Simulation summary

Compound & Space group & Functional & Remark & Excess enthalpy over a mechanical mixture of Cmc21 HgAt2 and Cmc21 HgBr2 [meV per atom] \\
\hline
Hg2At3Br & Cm, monoclinic & r²SCAN+D4 & doubtful: it includes the strain energy of another functional's geometry & 3.480 \\